LAK ΔSCF on r²SCAN geometries predicts that an In atom (with a share of the trapped electrons; neighbours O at 2.22, 2.32 and 2.52 Å; nearest metal Zn at 3.06 Å; 3.89 Å from the defect) at interstitial H (charge -1; as a hydroxyl; nearest metals Zn at 2.4 Å, Ga at 2.4 Å, Ga at 2.8 Å, Ga at 3.4 Å and Ga at 3.6 Å) in amorphous InGaZnO4 (cooled at 270 K/ps) (remark: not checked against measurements; a learned potential made the glass; metals trap two of the electrons, and in HSE06 such forms are almost never as stable as charge +1; includes a lasting rearrangement of the glass; without the cell's charged background, about 0.2 eV higher per unit of positive charge) has an In 3d XPS binding energy shift vs. the mean over In atoms in the defect-free film of -0.16 eV.